Calculated properties

r²SCAN predicts that NbSiC2 (P6_3mc) has a ρ_calc of 4.893 g/cm³, a mean distance to the closest neighbouring atom of 1.960 Å, an a-axis length of 3.200 Å, a c-axis length of 11.10 Å and an avg. NN distance at the Nb site (4 neighbors) of 2.082 Å.
r²SCAN predicts that perovskite KTaO3 ((110) plane strained biaxially by +0.75%) has a ρ_calc of 6.906 g/cm³, a mean distance to the closest neighbouring atom of 2.165 Å, a shortest Ta–X distance (X in the first shell) of 2.001 Å, a longest Ta bond length in the first coordination shell of 2.013 Å and a strain component in the direction normal to (110) of -0.489 %. In the lab, unstrained KTaO3 (cubic perovskite, Pm-3m) shows a density of 7.012 g/cm³.
GGA-PBEsol gives Ta3Mo3Pt2 (R32) a ρ_calc of 15.76 g/cm³, a mean distance to the closest neighbouring atom of 2.591 Å, an a-axis length of 7.127 Å, a c-axis length of 8.772 Å, an average bond length from Mo to its 14 closest atoms of 2.932 Å and an average bond length from Ta to its 14 closest atoms of 2.937 Å.
r²SCAN predicts that CdZn3SeTe3 (R3m) has a ρ_calc of 5.590 g/cm³, a mean distance to the closest neighbouring atom of 2.581 Å, an a-axis length of 8.637 Å, a c-axis length of 10.63 Å and an average bond length from Zn to its 4 closest atoms of 2.616 Å.
GGA-PBEsol predicts that Au4Al (C2/m) has a ρ_calc of 16.34 g/cm³, a mean distance to the closest neighbouring atom of 2.643 Å, an a-axis length of 9.847 Å, a b-axis length of 3.252 Å, a c-axis length of 6.931 Å and a β (conventional cell) of 131.8 deg. As measured, Au4Al (cubic, P4132) has a density of 16.2 g/cm³.
r²SCAN predicts that Cd2Si2P3Sb (C2) has a ρ_calc of 4.425 g/cm³, a mean distance to the closest neighbouring atom of 2.372 Å, an a-axis length of 12.18 Å, a b-axis length of 5.809 Å, a c-axis length of 5.923 Å and a β (conventional cell) of 117.4 deg.
r²SCAN gives Hf2Ti2CN3 (P3m1) a ρ_calc of 9.739 g/cm³, a mean distance to the closest neighbouring atom of 2.187 Å, an a-axis length of 3.070 Å, a c-axis length of 10.58 Å and an avg. NN distance at the Ti site (6 neighbors) of 2.179 Å.
r2SCAN+D3(BJ) predicts that PF3 (Ama2) (at 1 GPa) has a ρ_calc of 2.356 g/cm³, a mean distance to the closest neighbouring atom of 1.581 Å, a shortest P–X distance (X in the first shell) of 1.580 Å and a longest P bond length in the first coordination shell of 1.584 Å.
GGA-PBEsol predicts that NbNiSi (P63mc) has a ρ_calc of 7.358 g/cm³, a mean distance to the closest neighbouring atom of 2.416 Å, an a-axis length of 3.990 Å, a c-axis length of 5.883 Å and an avg. NN distance at the Nb site (14 neighbors) of 2.769 Å.
HSE predicts that Al3BSb4 (Pmm2) has a ρ_calc of 4.586 g/cm³, a mean distance to the closest neighbouring atom of 2.482 Å, an a-axis length of 4.164 Å, a b-axis length of 8.415 Å, a c-axis length of 5.982 Å and a Sb-site bond distance averaged over the first neighbor shell of 2.528 Å.
r2SCAN+rVV10 gives Ti2SSe3 (P-1) a ρ_calc of 4.574 g/cm³, a mean distance to the closest neighbouring atom of 2.458 Å, an a-axis length of 6.566 Å, a b-axis length of 7.003 Å, a c-axis length of 7.004 Å and an avg. NN distance at the Ti site (6 neighbors) of 2.517 Å.
GGA-PBEsol gives VPd2Zn (Fmmm) a ρ_calc of 9.845 g/cm³, a mean distance to the closest neighbouring atom of 2.676 Å, an a-axis length of 5.484 Å, a b-axis length of 5.493 Å, a c-axis length of 7.373 Å and an avg. NN distance at the Zn site (12 neighbors) of 2.699 Å.